Simulation summary

With the study of doping limits (r2SCAN+rVV10, against HSE06's band edges), we obtain for In3W4Se11 (P3) an n-type doping limit below the CBM of 0.30 eV.

With the study of doping limits (r2SCAN+rVV10, against HSE06's band edges), we obtain for Rb2GaSb2 (Pnma) an n-type doping limit below the CBM of -0.26 eV and a p-type pinning energy relative to the VBM of -0.44 eV.

Calculations on tetragonal CuGa₂AsTe₂ (#119) with the study of doping limits (r2SCAN+rVV10, against HSE06's band edges) yield an n-type doping limit below the CBM of 0.39 eV and a p-type pinning energy relative to the VBM of -0.37 eV.

With the study of doping limits (r2SCAN, against HSE06's band edges), we obtain for GeSi9 (I-4) an n-type doping limit below the CBM of -1.32 eV and a p-type pinning energy relative to the VBM of -1.41 eV.

Calculations on cubic CsScRu(CN)₆ (#216) with the study of doping limits (r2SCAN, against HSE06's band edges) yield an n-type doping limit below the CBM of 1.20 eV.

Calculations on monoclinic MgGa₂Te₄ (#7) with the study of doping limits (r2SCAN+rVV10, against HSE06's band edges) yield an n-type doping limit below the CBM of 0.78 eV, a p-type pinning energy relative to the VBM of 0.60 eV and a min(n-type doping limit below CBM, p-type doping limit above VBM) of 0.60 eV.

With the study of doping limits (r2SCAN+rVV10, against HSE06's band edges), we obtain for Rb2InGaTe4 (I-42m) an n-type doping limit below the CBM of -0.24 eV.

With the study of doping limits (r2SCAN+rVV10, against HSE06's band edges), we obtain for orthorhombic Cs₂PdSb₂ (#63) an n-type doping limit below the CBM of -0.76 eV.

Calculations on α-BaZn₂As₂ with the study of doping limits (r2SCAN, against HSE06's band edges) yield an n-type doping limit below the CBM of 0.00 eV and a p-type pinning energy relative to the VBM of -0.90 eV.

With the study of doping limits (r2SCAN+rVV10, against HSE06's band edges), we obtain for tetragonal Si₆Se (#119) an n-type doping limit below the CBM of -1.51 eV and a p-type pinning energy relative to the VBM of -0.56 eV.

With the study of doping limits (r2SCAN+rVV10, against HSE06's band edges), we obtain for monoclinic ordered W₀.₅Mo₀.₅Te₀.₅Se₁.₅ (#8) an n-type doping limit below the CBM of -1.03 eV.

Calculations on Ga4Sb3As (C2) with the study of doping limits (r2SCAN+rVV10, against HSE06's band edges) yield an n-type doping limit below the CBM of -0.15 eV and a p-type pinning energy relative to the VBM of -0.77 eV.

Calculations on orthorhombic YSeF (#63) with the study of doping limits (r2SCAN, against HSE06's band edges) yield an n-type doping limit below the CBM of -0.12 eV and a p-type pinning energy relative to the VBM of 0.11 eV.

Calculations on triclinic Sb₂SeBr₄ (#1) with the study of doping limits (r2SCAN+rVV10, against HSE06's band edges) yield an n-type doping limit below the CBM of 1.28 eV.

With the study of doping limits (r2SCAN, against HSE06's band edges), we obtain for ilmenite-type LiNbO₃ an n-type doping limit below the CBM of 0.84 eV and a p-type pinning energy relative to the VBM of 2.41 eV.

Calculations on orthorhombic Ag2SO4 (Fddd) with the study of doping limits (r2SCAN, against HSE06's band edges) yield an n-type doping limit below the CBM of 1.55 eV.

With the study of doping limits (r2SCAN+rVV10, against HSE06's band edges), we obtain for rhombohedral Rb₆PbBr₈ (#148) an n-type doping limit below the CBM of 2.18 eV and a p-type pinning energy relative to the VBM of 0.45 eV.

Calculations on rhombohedral NaAsTe (#148) with the study of doping limits (r2SCAN, against HSE06's band edges) yield an n-type doping limit below the CBM of 0.23 eV.

Calculations on tetragonal ordered Cd₀.₅Zn₀.₅GeAs₂ (#82) with the study of doping limits (r2SCAN, against HSE06's band edges) yield an n-type doping limit below the CBM of -0.24 eV, a p-type pinning energy relative to the VBM of -0.11 eV and a min(n-type doping limit below CBM, p-type doping limit above VBM) of -0.24 eV.

Calculations on KBiO3 (P-31c) with the study of doping limits (r2SCAN, against HSE06's band edges) yield an n-type doping limit below the CBM of -1.26 eV and a p-type pinning energy relative to the VBM of 2.10 eV.

With the study of doping limits (r2SCAN, against HSE06's band edges), we obtain for orthorhombic MgAu₂SnO₄ (#58) an n-type doping limit below the CBM of 1.07 eV and a p-type pinning energy relative to the VBM of -1.25 eV.

Calculations on B3As2P (Cc) with the study of doping limits (r2SCAN, against HSE06's band edges) yield an n-type doping limit below the CBM of -0.33 eV and a p-type pinning energy relative to the VBM of -0.93 eV.

Calculations on SnGe9 (P-1) with the study of doping limits (r2SCAN, against HSE06's band edges) yield an n-type doping limit below the CBM of -0.61 eV.

With the study of doping limits (r2SCAN, against HSE06's band edges), we obtain for tetragonal ordered Cd₀.₅Zn₀.₅SiAs₂ (#82) an n-type doping limit below the CBM of 0.40 eV and a p-type pinning energy relative to the VBM of -0.09 eV.